Q: What does PET-OMAD-S (machine-learned potential) give for the neutral v_Au defect in LiAu₂ (No. 164) (under +1.2% of biaxial strain in the (0001) plane ({111} on the underlying cubic axes), 27-atom cell, Li-rich)?
A: The formation energy E_f is 0.5 eV.

Task: estimate the PBE result for a (110)-oriented surface of CuP₂ (No. 14) (3.5 Å film) (remark: doubtful: it includes the strain energy of another functional's geometry).
Answer: surface energy per unit area 0.8 J m-2

Q: What does r2SCAN+D4 give for a (010)-oriented surface of ordered Ga₀.₇₅Al₀.₂₅N (No. 12) (7.5 Å film)?
A: The surface energy per unit area is 2.8 J m-2.

Task: estimate the RPBE result for the neutral v_Ga defect (site 3 of 3) in ordered In₀.₂₅Ga₀.₇₅N (No. 6) (32-atom cell, from the pure elements) (remark: doubtful: it includes the strain energy of another functional's geometry).
Answer: formation energy E_f 6.6 eV

Task: estimate the PBEsol result for a (110)-oriented surface of β-CoAl (10.0 Å film).
Answer: electronic density of states near the Fermi level (within about 0.2 eV) 0.592 states/eV per atom

Q: What does PBE+D3 give for the P_Bi defect (site 6 of 6) in ordered Ga₀.₅Al₀.₅Bi (No. 1) (1 in 12) (remark: doubtful: it includes the strain energy of another functional's geometry)?
A: The ΔE_sub is -0.7 eV.

Q: What does PBE give for ordered In₀.₂₅Al₀.₇₅Sb (No. 25)?
A: The ρ is 4.477 g/cm3, the mean nearest-neighbor separation is 2.716 angstrom, the lattice parameter along the a axis is 4.476 angstrom, the lattice constant b is 8.956 angstrom, the unit-cell parameter c is 6.318 angstrom and the mean separation ⟨d⟩ between aluminum and its 4 closest neighbors is 2.707 angstrom.

Q: What does PBEsol give for the neutral Ru_Cu defect in BaCuRuAs₂ (No. 119) (25-atom cell, from the pure elements) (remark: doubtful: it includes the strain energy of another functional's geometry)?
A: The formation energy E_f is -0.9 eV.